Simulation summary

Task: estimate the HSE result for polar o-phase HfO₂ with Zr replacing 50% of the cations plane by plane, in adjacent cation planes normal to its b axis (σ = 0, Hf₁₆Zr₁₆O₆₄ supercell) (remark: not checked against measurements).
Answer: mean high-frequency relative permittivity 4.56

Q: What does GGA-PBEsol give for vacancy-compensated HfO₂:Sr (space group P42/nmc, 6.25 at.% Sr on a cation basis, 3.12% of O sites empty, dopants successively filling neighboring cation planes ⊥ b of the polar phase) (σ = 0, Hf₃₀Sr₂O₆₂ supercell) (remark: not checked against measurements; the tetragonal cell is distorted, and is tetragonal only on average)?
A: The mean high-frequency relative permittivity is 5.05.

Q: What does HSE give for scandium-doped HfO₂ in the polar Pca2_1 phase, Sc on 6.25% of cation sites with compensating V_O on 1.56% of O sites (no applied stress, one SQS realization with cell contents Hf₃₀Sc₂O₆₃) (remark: not checked against measurements)?
A: The mean high-frequency relative permittivity is 4.38.

Q: What does r²SCAN give for P42/nmc tetragonal ZrO₂ containing 3.12% calcium and 6.25% niobium on the metal sites (no applied stress, one SQS realization with cell contents Zr₂₉Nb₂CaO₆₄) (remark: not checked against measurements)?
A: The mean high-frequency relative permittivity is 5.10.

Task: estimate the r2SCAN+rVV10 result for tetragonal (P42/nmc) ZrO2 with Y on 12.5% of the cation sites and compensating vacancies on 3.12% of the O sites, with the dopants clustered on neighbouring sites (stress-free, Zr28Y4O62 cell).
Answer: mean high-frequency relative permittivity 4.95

Task: estimate the r2SCAN+rVV10 result for Pca2₁ HfO₂ with Sc on 3.12% and Nb on 3.12% of the cation sites (no applied stress, one SQS realization with cell contents Hf₃₀ScNbO₆₄) (remark: not checked against measurements).
Answer: mean high-frequency relative permittivity 4.79

Task: estimate the LDA result for monoclinic (P21/c) ZrO2 with V on 12.5% of the cation sites and N on 6.25% of the anion sites (stress-free, one quasi-random Zr28V4O60N4 cell) (remark: not checked against measurements).
Answer: mean high-frequency relative permittivity 5.75

Task: estimate the HSE result for Eu-doped tetragonal (P42/nmc) HfO₂ with Eu on 6.25% of cation sites and compensating vacancies on 1.56% of O sites (no applied stress, one SQS realization with cell contents Hf₃₀Eu₂O₆₃) (remark: not checked against measurements; the tetragonal cell is distorted, and is tetragonal only on average; the cell is held, and may deform if free).
Answer: mean high-frequency relative permittivity 4.39

Q: What does r2SCAN+rVV10 give for Mg-doped tetragonal (P42/nmc) Hf₀.₅Zr₀.₅O₂ with Mg on 3.12% of cation sites and compensating vacancies on 1.56% of O sites (in-plane lattice fixed to the polar phase's (111) plane at -3% biaxial strain, most stable orientation of this phase, one Zr₁₆Hf₁₅MgO₆₃ special quasirandom structure) (remark: not checked against measurements; the tetragonal cell is distorted, and is tetragonal only on average)?
A: The mean high-frequency relative permittivity is 4.72.

Q: What does HSE give for Sm-doped tetragonal (P42/nmc) ZrO₂ with Sm on 6.25% of cation sites and compensating vacancies on 1.56% of O sites (no applied stress, one SQS realization with cell contents Zr₃₀Sm₂O₆₃) (remark: not checked against measurements)?
A: The mean high-frequency relative permittivity is 4.69.

Q: What does GGA-PBEsol give for monoclinic (P21/c) HfO2 with Y on 9.38% of the cation sites and P on 9.38% of the cation sites (stress-free, one quasi-random Hf26Y3P3O64 cell) (remark: not checked against measurements)?
A: The mean high-frequency relative permittivity is 4.64.

Q: What does r²SCAN give for polar orthorhombic (Pca21) ZrO2 with La on 6.25% of the cation sites, Al on 6.25% of the cation sites and compensating vacancies on 3.12% of the O sites (stress-free, one quasi-random Zr28La2Al2O62 cell) (remark: not checked against measurements; the polar phase is strongly distorted)?
A: The mean high-frequency relative permittivity is 4.82.

Task: estimate the LDA result for Si-Ti co-doped m-HfO₂ (P21/c), 3.12 cat% Si and 3.12 cat% Ti (no applied stress, one SQS realization with cell contents Hf₃₀SiTiO₆₄) (remark: not checked against measurements).
Answer: mean high-frequency relative permittivity 5.02

Task: estimate the LDA result for polar orthorhombic (Pca21) HfO2 with Ti on 18.8% of the cation sites (stress-free, one quasi-random Hf26Ti6O64 cell) (remark: not checked against measurements).
Answer: mean high-frequency relative permittivity 5.64

Q: What does LDA give for HfO₂ (Pca2₁) doped with Ti at 6.25% of the cation sublattice ((111) thin film under +3% biaxial strain, one quasirandom Hf₃₀Ti₂O₆₄ supercell) (remark: not checked against measurements)?
A: The mean high-frequency relative permittivity is 5.27.

Task: estimate the HSE result for Lu-Ta co-doped m-ZrO₂ (P21/c), 12.5 cat% Lu and 12.5 cat% Ta (no applied stress, one SQS realization with cell contents Zr₂₄Lu₄Ta₄O₆₄) (remark: not checked against measurements).
Answer: mean high-frequency relative permittivity 4.50

Task: estimate the GGA-PBEsol result for Sc-substituted m-phase Hf₀.₅Zr₀.₅O₂ (P21/c) with a Sc cation fraction of 6.25% and a compensating O-vacancy fraction of 1.56% (no applied stress, one SQS realization with cell contents Hf₁₅Zr₁₅Sc₂O₆₃) (remark: not checked against measurements).
Answer: mean high-frequency relative permittivity 5.08

Q: What does r²SCAN give for tetragonal (P42/nmc) HfO2 with Cd on 9.38% of the cation sites and compensating vacancies on 4.69% of the O sites (stress-free, one quasi-random Hf29Cd3O61 cell) (remark: not checked against measurements; the tetragonal cell is distorted, and is tetragonal only on average)?
A: The mean high-frequency relative permittivity is 4.64.

Q: What does LDA give for Y-doped tetragonal (P42/nmc) HfO₂ with Y on 6.25% of cation sites and compensating vacancies on 1.56% of O sites (in-plane lattice fixed to the polar phase's (111) plane at +2% biaxial strain, most stable orientation of this phase, one Hf₃₀Y₂O₆₃ special quasirandom structure) (remark: not checked against measurements; the tetragonal cell is distorted, and is tetragonal only on average)?
A: The mean high-frequency relative permittivity is 5.07.

Task: estimate the r²SCAN result for tetragonal (P42/nmc) ZrO2 with Y on 12.5% of the cation sites and compensating vacancies on 3.12% of the O sites (stress-free, one quasi-random Zr28Y4O62 cell).
Answer: mean high-frequency relative permittivity 4.92

Q: What does LDA give for yttrium-doped HfO₂ in the polar Pca2_1 phase, Y on 12.5% of cation sites with compensating V_O on 3.12% of O sites (no applied stress, one SQS realization with cell contents Hf₂₈Y₄O₆₂) (remark: not checked against measurements)?
A: The mean high-frequency relative permittivity is 4.99.

Q: What does GGA-PBEsol give for monoclinic P21/c Hf₀.₅Zr₀.₅O₂ doped with 6.25% Sn on the cation sites (no applied stress, one SQS realization with cell contents Hf₁₅Zr₁₅Sn₂O₆₄) (remark: not checked against measurements)?
A: The mean high-frequency relative permittivity is 5.12.

Q: What does HSE give for P21/c monoclinic Hf₀.₅Zr₀.₅O₂ with 12.5% Y and 6.25% Ce cation-site substitution and 3.12% compensating O-site vacancies (no applied stress, one SQS realization with cell contents Hf₁₃Zr₁₃Y₄Ce₂O₆₂) (remark: not checked against measurements; the monoclinic phase is strongly distorted)?
A: The mean high-frequency relative permittivity is 4.29.

Task: estimate the r2SCAN+rVV10 result for polar orthorhombic (Pca21) HfO2 with La on 6.25% of the cation sites and Nb on 6.25% of the cation sites (stress-free, one quasi-random Hf28La2Nb2O64 cell) (remark: not checked against measurements).
Answer: mean high-frequency relative permittivity 4.84